Crystal & Symmetry & System & Functional & Remark & Result \\
\hline
AlTi3N4 & Pm-3m & neutral N vacancy, site 1b at 0.5 0.5 0.5, N-rich & r2SCAN meta-GGA & - & unrelaxed defect formation energy 2.86 eV; total moment difference (final − initial) 0.0 Bohr magnetons \\
O5 P1 V1 & P4/n & C-on-O substitution, Wyckoff 2c, x = 0.25, y = 0.25, z = 0.75 & r2SCAN+rVV10 with HSE06 band edges & - & unpaired electron count at charge +4 0.00; unpaired electron count at charge +3 1; unpaired electron count at charge -1 1 \\
monoclinic SrAl2O4 & - & La-on-Sr substitution, site 2a: 0.2 0 0.03 & r2SCAN with HSE06 band edges & further charges may be stable & unpaired electron count at charge +1 0.00; unpaired electron count at charge 0 1 \\
LaAs2 & P21/c & (12-1) surface, ending in La over LaAs3 & r2SCAN+rVV10 & - & mean of the two principal surface stresses (tension positive) 0.9 N/m \\